{"formula": "YNbB₄", "sg": "P6/mmm", "xc": "DFT-r2SCAN", "resistivity at 300 K of a square wire 8 nm wide in r2SCAN [μΩ cm]": 21.8}
{"formula": "Y₃SnB", "sg": "Pm3̄m", "xc": "DFT-r2SCAN", "resistivity at 300 K of a square wire 8 nm wide in r2SCAN [μΩ cm]": 145.1}
{"formula": "ordered TaW₀.₅Mo₀.₅", "sg": "Fm3̄m", "xc": "DFT-r2SCAN", "resistivity at 300 K of a square wire 8 nm wide in r2SCAN [μΩ cm]": 15.5}
{"formula": "CaCuGa", "sg": "Imm2", "xc": "DFT-r2SCAN", "resistivity at 300 K of a square wire 8 nm wide in r2SCAN [μΩ cm]": 34.1}
{"formula": "LiOs₂Be₇Si₂", "sg": "R3m", "xc": "DFT-r2SCAN", "resistivity at 300 K of a square wire 8 nm wide in r2SCAN [μΩ cm]": 69.8}
{"formula": "LiCa2PtN2", "sg": "Pmmm", "xc": "DFT-r2SCAN", "resistivity at 300 K of a square wire 8 nm wide in r2SCAN [μΩ cm]": 3.0}
{"formula": "Li₂PtH₂", "sg": "I4/mmm", "xc": "DFT-r2SCAN", "resistivity at 300 K of a square wire 8 nm wide in r2SCAN [μΩ cm]": 15.6}
{"formula": "Sc₃Be₈Si₂P₆", "sg": "P3̄m1", "xc": "DFT-r2SCAN", "resistivity at 300 K of a square wire 8 nm wide in r2SCAN [μΩ cm]": 70.8}
{"formula": "YbCd", "sg": "Pm-3m", "xc": "DFT-r2SCAN", "resistivity at 300 K of a square wire 8 nm wide in r2SCAN [μΩ cm]": 21.9}
{"formula": "Sc₂NS", "sg": "P6₃/mmc", "xc": "DFT-r2SCAN", "resistivity at 300 K of a square wire 8 nm wide in r2SCAN [μΩ cm]": 27.9}
{"formula": "TiBeC", "sg": "P6₃/mmc", "xc": "DFT-r2SCAN", "resistivity at 300 K of a square wire 8 nm wide in r2SCAN [μΩ cm]": 32.6}
{"formula": "Ni2Al2Ge", "sg": "P-3m1", "xc": "DFT-r2SCAN", "resistivity at 300 K of a square wire 8 nm wide in r2SCAN [μΩ cm]": 17.4}
{"formula": "Li3WAl4", "sg": "Im-3m", "xc": "DFT-r2SCAN", "resistivity at 300 K of a square wire 8 nm wide in r2SCAN [μΩ cm]": 41.8}
{"formula": "NbO", "sg": "Pm-3m", "xc": "DFT-r2SCAN", "resistivity at 300 K of a square wire 8 nm wide in r2SCAN [μΩ cm]": 35.1}
{"formula": "rhenium trioxide (ReO₃)", "sg": "Cmcm", "xc": "DFT-r2SCAN", "resistivity at 300 K of a square wire 8 nm wide in r2SCAN [μΩ cm]": 11.3}
{"formula": "tantalum monohydride (TaH)", "sg": "Cccm", "xc": "DFT-r2SCAN", "resistivity at 300 K of a square wire 8 nm wide in r2SCAN [μΩ cm]": 20.8}
{"formula": "ThZrB₄", "sg": "P6/mmm", "xc": "DFT-r2SCAN", "resistivity at 300 K of a square wire 8 nm wide in r2SCAN [μΩ cm]": 41.2}
{"formula": "YPt₂B", "sg": "P6₂22", "xc": "DFT-r2SCAN", "resistivity at 300 K of a square wire 8 nm wide in r2SCAN [μΩ cm]": 68.1}
{"formula": "Ir2TaAl", "sg": "I4/mmm", "xc": "DFT-r2SCAN", "resistivity at 300 K of a square wire 8 nm wide in r2SCAN [μΩ cm]": 21.4}
{"formula": "AuIn2", "sg": "Fm-3m", "xc": "DFT-r2SCAN", "resistivity at 300 K of a square wire 8 nm wide in r2SCAN [μΩ cm]": 19.5}
{"formula": "Ti₂NH", "sg": "P3m1", "xc": "DFT-r2SCAN", "resistivity at 300 K of a square wire 8 nm wide in r2SCAN [μΩ cm]": 36.3}
{"formula": "MgPtTe", "sg": "F-43m", "xc": "DFT-r2SCAN", "resistivity at 300 K of a square wire 8 nm wide in r2SCAN [μΩ cm]": 105.9}
{"formula": "CsIr₂As₂", "sg": "I4/mmm", "xc": "DFT-r2SCAN", "resistivity at 300 K of a square wire 8 nm wide in r2SCAN [μΩ cm]": 43.0}
{"formula": "ScNbC₂", "sg": "R3̄m", "xc": "DFT-r2SCAN", "resistivity at 300 K of a square wire 8 nm wide in r2SCAN [μΩ cm]": 59.7}
{"formula": "KSrCu", "sg": "P3̄m1", "xc": "DFT-r2SCAN", "resistivity at 300 K of a square wire 8 nm wide in r2SCAN [μΩ cm]": 25.1}
{"formula": "PdBe₄Cd", "sg": "F4̄3m", "xc": "DFT-r2SCAN", "resistivity at 300 K of a square wire 8 nm wide in r2SCAN [μΩ cm]": 32.9}
{"formula": "Ce₂RuCN₂", "sg": "Immm", "xc": "DFT-r2SCAN", "resistivity at 300 K of a square wire 8 nm wide in r2SCAN [μΩ cm]": 11.9}
{"formula": "CaRu₂Al₂B", "sg": "P4/mmm", "xc": "DFT-r2SCAN", "resistivity at 300 K of a square wire 8 nm wide in r2SCAN [μΩ cm]": 34.9}
{"formula": "L10 TiGa", "xc": "DFT-r2SCAN", "resistivity at 300 K of a square wire 8 nm wide in r2SCAN [μΩ cm]": 18.3}
{"formula": "ε-NiIn", "sg": "P6/mmm", "xc": "DFT-r2SCAN", "resistivity at 300 K of a square wire 8 nm wide in r2SCAN [μΩ cm]": 8.4}
{"formula": "RbPdPb", "sg": "P2₁/m", "xc": "DFT-r2SCAN", "resistivity at 300 K of a square wire 8 nm wide in r2SCAN [μΩ cm]": 51.5}
{"formula": "SrInSn", "sg": "P6₃mc", "xc": "DFT-r2SCAN", "resistivity at 300 K of a square wire 8 nm wide in r2SCAN [μΩ cm]": 41.4}